[revPBE] AgAu₂Sn (No. 216): average Fermi velocity = 9.418 10⁵ m/s
[DFT (LDA)] platinum ditelluride (No. 164) (remark: doubtful): average Fermi velocity = 5.943 10⁵ m/s